First-principles data

compound	case	method	remark	long-range diffusion barrier relative to the most stable site, q = +1 [eV]
H interstitial in amorphous InGaZnO<sub>4</sub> (cooling rate 3 K/ps)	realization no. 6 of the 168-atom cell	HSE06 (relaxed in HSE06)	a learned potential made the glass; the activation energy is too high, to judge by measurements	1.62